Simulation summary

At the rev-vdW-DF2 level, CH2CHCH2* on Si-terminated IrSi(011) (axis setting b < a < c) (1.57 nm² cell) (remark: not checked against measurements; at best metastable in rev-vdW-DF2; a forced packing, past saturation) shows a mean energy of formation per adsorbate from CH4(g) and H2(g) at 8.3 per nm² of 3.28 eV.